Computed values

formula & space group & theory & remark & magnetic moment per atom [μB per atom] \\
\hline
HgCl2 & Pnma & rev-vdW-DF2 & - & 0.00 \\
LaTe$_{3}$ & #63 & optB86b-vdW & - & 0.00 \\
ZnFeSn$_{2}$O$_{6}$ & #1 & r2SCAN+U & the magnetic order is undecided & 0.00 \\
LuNiGa & #62 & r2SCAN+rVV10 & - & 0.00 \\
YbF$_{2}$ & #136 & r2SCAN & - & 0.00 \\
Nb2VC2 & R-3m & r2SCAN & - & 0.00 \\
Tb3Co7Be2 & R-3m & r2SCAN & 4f moments left out & 0.00 \\
Cs$_{2}$Te$_{3}$ & #36 & HSEsol & - & 0.00 \\
Ba$_{3}$PtSb$_{2}$ & #62 & r2SCAN & - & 0.00 \\
Ti$_{3}$Co$_{3}$Ga & #63 & r2SCAN & - & 0.00 \\
SrZnSb$_{2}$ & #62 & r2SCAN+rVV10 & - & 0.00 \\
YBO2Se & Cmc21 & r2SCAN+rVV10 & - & 0.00 \\
tetragonal Ba$_{2}$YCu$_{3}$O$_{6}$ & - & r2SCAN+U & - & 0.00 \\
HP3-SiS$_{2}$ & - & r2SCAN & - & 0.00 \\
Ca4Al6CrO16 & I-4 & r2SCAN & - & 0.00 \\
Ba3P4 & Fdd2 & r2SCAN+rVV10 & - & 0.00 \\
KSb$_{3}$O$_{4}$Cl$_{2}$ & #38 & r2SCAN+rVV10 & - & 0.00 \\
Ag$_{2}$TeF$_{6}$ & #136 & r2SCAN0 & - & 0.00 \\
ordered CoSeI$_{0.5}$Cl$_{0.5}$ & #25 & r2SCAN+rVV10 & the magnetic order is undecided & 0.00 \\
Ru2Si & Pnma & r2SCAN & - & 0.00 \\
Cs2CdTe2 & Ibam & HSE06 & - & 0.00 \\
kesterite AgCuZnSnSe$_{4}$ & - & r2SCAN+rVV10 & - & 0.00 \\
In4Se3 & Pnnm & PBEsol & - & 0.00 \\
ordered Ta$_{0.5}$Nb$_{0.5}$O$_{2}$ & #88 & r2SCAN & - & 0.00 \\
Sc$_{2}$BiSe & #194 & r2SCAN+rVV10 & - & 0.00 \\
Bi$_{2}$Fe$_{4}$O$_{9}$ & #55 & r2SCAN & - & 0.00 \\
Ba3SnN & P21/c & r2SCANh & - & 0.00 \\
CsGaS3 & P21/c & r2SCAN & - & 0.00 \\
TlRhTe$_{2}$ & #166 & r2SCAN+rVV10 & - & 0.00 \\
MgCrO$_{4}$ & #12 & HSE06 & - & 0.00 \\
Mg6GaGe2 & Immm & PBEsol & - & 0.00 \\
ordered Mg$_{1.5}$Zn$_{0.5}$Ag$_{3}$ & #11 & r2SCAN & - & 0.00 \\